| compound | symmetry | case | method | calculated minimum vertical band gap [eV] |
|---|---|---|---|---|
| Ag$_{2}$Ga$_{2}$GeO$_{6}$ | C2/m | under 9 GPa | HSE | 2.716 |